First-principles data

Crystal	System	Functional	Remark	Local spin population from Voronoi analysis [electrons]
3C-silicon carbide	V<sub>Si</sub>–H<sub>i</sub>, 3C polytype, charge 0, spin 3/2, about C3v symmetry, nucleus: Si with 4 C at 1.88 to 1.89 Å, 4.61 Å from the atom with the most spin, mean of 3 alike	r2SCAN on HSE06 geometries	a state with opposed spins is lower; not HSE06's ground state	0.007